At the DD-RSH-CAM level, oxygen-site boron in ordered inverse spinel Zn2SnO4 (space group P4_122) (site 8d, coordination Zn ×2, Sn ×2, d_avg = 2.11 Å) (remark: a lower state may be missing; an unsure finite-size correction; the host's gap may be too wide) shows a trap level Et − Ev (3+/5+) of 2.58 eV and a trap depth Ec − Et (3+/5+) of 2.20 eV. At the LAK on r²SCAN geometries level, a Zn atom (bonded to 5 O; 3.53 Å from the defect) at an O vacancy (charge 0; the missing O was bonded to 2 Ga and 1 Zn; nearest metals Ga at 1.5 Å, Ga at 1.6 Å, Zn at 1.9 Å, Ga at 3.5 Å and Zn at 3.5 Å) in non-crystalline In–Ga–Zn oxide with [In]:[Ga]:[Zn] = 1:3:2 (remark: such values missed their lab check; a learned potential made the glass) shows an electric quadrupole interaction constant C_Q(⁶⁷Zn) of -24.8 MHz. At the RPBE//rev-vdW-DF2 level, the reaction Ru(hfac)2(CO)2(g) + BH3(g) → Ru(s) + BH2OC(CF3)(CHC(CF3)(O))(g) + Hhfac(g) + 2 CO(g) (Hhfac: hexafluoroacetylacetone (enol), hfac: hexafluoroacetylacetonate) (remark: this method missed its lab check, putting depositions too far uphill) shows a reaction energy from total electronic energies of 0.07 eV, a Gibbs free energy of reaction at 200 °C and 1 bar partial pressure of each gas of -1.62 eV, a Gibbs free energy of reaction at 300 °C and 1 bar partial pressure of each gas of -1.97 eV and a Gibbs free energy of reaction at 400 °C and 1 bar partial pressure of each gas of -2.30 eV. According to HSE06+D3(BJ)//r²SCAN+rVV10, an adsorbed Re4 cluster on an α-cristobalite SiO2(101) slab with areal densities of 2.4 nm⁻² for OSi(CH3)3 and 2.4 nm⁻² for OH (lowest-energy structure found, unreacted with the surface) (remark: the same calculation in r2SCAN+rVV10 missed its lab check; may include a change of the surface itself; an atom lies within the surface; rests on an intact structure that is metastable against reacting with the surface) has an energy released per atom on forming the adsorbed cluster from free gas-phase atoms (positive if exothermic) of 3.12 eV and a fragmentation energy into adsorbed clusters of 2 and 2 atoms of 5.01 eV. According to r²SCAN+rVV10//rev-vdW-DF2, the reaction Ni(dmap)2* → Ni(dmap)* + dmap* on Al/Ni-terminated NiAl(110) precovered with 12.2 Al per nm² (1.64 nm² cell, dmap: 1-dimethylamino-2-propoxide) (remark: the same calculation in rev-vdW-DF2 missed its lab check on clean surfaces' barriers; the saddle is mainly another motion than the bond's breaking; DFT didn't follow the whole path; further bonds break past the saddle) has a forward barrier Ea,fwd, referenced to the adsorbed reactant of 0.14 eV and an energy of the activated complex relative to the reactant in the gas phase of -2.65 eV. At the PBE0-D3(BJ)//ωB97X-D3(BJ) level, the gas-phase dissociative electron attachment e⁻ + PtHMe(cod) → PtH(cod)⁻ (rearranged) + CH3 (cod: 1,5-cyclooctadiene) (remark: not checked against measurements) shows a thermodynamic energy threshold E_thr at 0 K of 1.98 eV. According to r²SCAN on HSE06 geometries, Ni on Si's site in Si2N2O (space group Cmc21) (charge 0, spin 2, about C1 symmetry, nucleus: N with 2 Si at 1.69 Å and 1 Ni at 1.85 Å, 1.85 Å from the atom with the most spin) has a quadrupolar coupling constant CQ for nitrogen-14 of -0.90 MHz and a Voronoi spin population of the atom of 0.329 electrons. At the detailed balance with unit sticking on RPBE//rev-vdW-DF2 level, AlH3* on Al/Cu-terminated θ-CuAl2(101) (remark: the same calculation in rev-vdW-DF2 missed its lab check on binding energies) shows a log10(kd/s⁻¹) for desorption at 200 °C of 4.6, a log10(kd/s⁻¹) for desorption at 300 °C of 6.7 and a log10(kd/s⁻¹) for desorption at 400 °C of 8.0. According to r²SCAN, an O atom (bonded to 1 In and 3 Zn; 2.82 Å from the defect) at an O vacancy holding one H (charge +1; as H on metal; the missing O was bonded to 2 In and 2 Zn; nearest metals Zn at 1.9 Å, In at 2.0 Å, Zn at 2.3 Å, In at 2.4 Å and Zn at 3.3 Å) in amorphous In-Zn oxide (In:Zn = 1:2) (remark: not checked against measurements; a learned potential made the glass; without the cell's charged background, about 0.2 eV higher per unit of positive charge; with the core hole its sign may differ) has an initial-state O 1s core-level shift (CLS) from the mean O binding energy in the defect-free film of -0.23 eV and an O 1s binding energy shift in the initial-state approximation, relative to the same atom without the defect of 0.08 eV. At the HSE06 ΔSCF on r²SCAN+rVV10 geometries level, a C atom (bonded to 2 H, C and Ga; one of 3 alike) of intact adsorbed GaEt3 on β-Si3N4(0001) with 6.0 OH and 6.0 NH per nm² (coverage 0.67 per nm²) (remark: not checked against measurements; the surface is metastable, as it has a lower form) shows a carbon 1s core-level binding energy shift relative to C with 2 H, C and Ga neighbours in gaseous triethylgallium of -0.89 eV. At the r²SCAN level, Cd impurity in cubic Ir (space group Fm-3m) (remark: this method missed its lab check on differences between solutes) shows an equilibrium Ea for diffusion via vacancies, from the ground-state site of 3.96 eV. At the rev-vdW-DF2 + harmonic transition-state theory level, outward diffusion of fluorine at the ε-TaN(10-11) surface with N termination (1.2 F atoms/nm², from the lowest-energy site at a depth of 2.15–4.3 Å to the lowest-energy site within 2.15 Å below the surface) (remark: not checked against measurements; the saddle leads to a state with a displaced host atom) shows a rate constant at 200 °C expressed as log₁₀(k/s⁻¹) of -15.3, a rate constant at 300 °C expressed as log₁₀(k/s⁻¹) of -10.3 and a rate constant at 400 °C expressed as log₁₀(k/s⁻¹) of -6.8. According to rev-vdW-DF2, an ordered monolayer of C6H6O (R-OH → RO* + H*, R = phenyl, H* on a surface anion) on bare monoclinic WO3(001) (1.84 molecules per nm², 1 per cell) (remark: this kind of calculation missed its lab check; such tilts were far too large; protons moved, so the layer isn't quite the equation's product) has a tail tilt angle θ from the surface normal of 42 deg. At the HSE06 on r²SCAN geometries level, Rh_i in amorphous SrTiO3 (+1 charge state, average over supercells) (remark: not checked against measurements; a learned potential made the glass) shows a ΔE‡ for 10 Å migration from the lowest-energy site of 2.56 eV. According to r²SCAN+rVV10 with HSE06 band edges, Er on Mo's site in 2H-MoTe2 (space group P63/mmc) (remark: the carriers may be the host's own; such peaks were too low in GaN; this method missed its lab check on levels) has a luminescence band maximum for radiative capture of an electron by the defect with charge 0 of 0.66 eV. According to transition-state theory on PBEsol with r²SCAN+rVV10's prefactor, a single Ru adatom on Cu(111) with 0.25 ML Ti substituted into the top layer (remark: not checked against measurements; the added element's arrangement is assumed; the prefactor is assumed, and may be tenfold off) has a single-path rate of place exchange between adatom and surface atom at 25 °C of 4000 s⁻¹, a single-path rate of place exchange between adatom and surface atom at 100 °C of 270000 s⁻¹, a single-path rate of place exchange between adatom and surface atom at 250 °C of 3.2e+07 s⁻¹ and a single-path rate of place exchange between adatom and surface atom at 400 °C of 4.6e+08 s⁻¹. At the TASK level, interstitial H close to the a-Al2O3/(-201)-oriented β-Ga2O3 interface (d = 4.2 Å from interface 2 into a-Al2O3, bonding: 1 O (q = +1), 2 Al (q = -1)) (remark: one site in one model; one charge is only metastable; its depth differs with its charge; the same calculation in HSE06 missed its lab check) shows an E(+1/-1) − EV(β-Ga2O3) of 4.32 eV. According to PBEsol on r²SCAN geometries, the recoil ejection of O from the surface of chlorinated rutile TiO2(110), with 2.6 terminal Cl and 2.6 bridging Cl per nm² (O knocked outward at 0° to the surface normal, starting 1.26 Å below the highest atom, 2 O-Ti bonds to the substrate, 1.15 nm² supercell at 0 K) (remark: not checked against measurements) has a frozen-geometry removal energy E_rem of neutral O of 8.31 eV. At the r²SCAN ΔSCF on r²SCAN+rVV10 geometries level, a Ti atom (in Cl3Ti; bonded to 3 Cl, and to 2 O of the surface) of the adsorbed product of the step TiCl4 → TiCl3* + Cl* on bare (100) face of MgO (areal coverage of 0.71 per square nanometer) (remark: its lab check passed, but had no case like this; its calibration, in a metal, may not carry over; the product may have lower forms; less sure, as electrons probably drifted into a level that the hole pulls down; less sure for a transition metal in a compound) shows an EB(Ti 2p3/2) (adsorbate-free surface E_vac = 0, calibrated to one experimental line) of 461.69 eV. According to TASK, the H interstitial near the amorphous HfO2/monolayer WS2 interface (at a depth of 0.4 Å inside the single-layer WS2 measured from interface 2, with 1 O bond(s) in the +1 charge state and 1 Hf bond(s) in the -1 charge state) (remark: one site in one model; the same calculation in HSE06 missed its lab check) has a U_eff = E(q+1) + E(q−1) − 2E(q) at q = 0 of -3.21 eV. According to rev-vdW-DF2, interstitially dissolved subsurface O in TiN(100) (5.6 O/nm² adlayer (4 per cell), weakest-bound atom placed in its most stable position at most 2.15 Å beneath the surface, all others adsorbed) (remark: this method missed its lab check on pure metals; a host atom moved far off its site; reference state: metastable, as a structure with a displaced host atom lies lower) has a relative energy (on-surface oxygen taken as zero) of 2.39 eV. According to rev-vdW-DF2//r²SCAN+rVV10, the reaction Mg(CF3COO)* + F* → Mg vacancy + MgF(CF3COO)(g) at a top Mg atom (originally bonded to 5 F) on (110)-oriented MgF2 surface (simulation cell with a 1.58 nm² cross-section parallel to the surface) (remark: not checked against measurements) has a ΔE_des of the etch product of 5.40 eV. According to harmonic transition-state theory on optB88-vdW//rev-vdW-DF2, the reaction SiH3SiHSiH3* → SiH3SiH* + SiH3* on Si-terminated HfSi(210) (axes b < c < a) (remark: the same calculation in rev-vdW-DF2 missed its lab check on barriers) has a log10(kf/s⁻¹) at 200 °C of 7.3, a log10(kf/s⁻¹) at 300 °C of 8.3 and a log10(kf/s⁻¹) at 400 °C of 8.9. At the r²SCAN ΔSCF level, the complex formed by tungsten-site niobium and a sulfur-site vacancy in 2H-WS2 (2H polytype, at the measured lattice, charge -1, atom: S with 2 W at 2.37 Å and 1 Nb at 2.42 Å, 2.4 Å from the defect) (remark: such values missed their lab check, which had only other elements) shows a S 2p XPS chemical shift relative to the defect-free host of -0.85 eV, an initial-state contribution to the S 2p core-level shift relative to the perfect crystal of -0.86 eV and a final-state term of the S 2p CLS (referenced to the defect-free bulk) of 0.01 eV.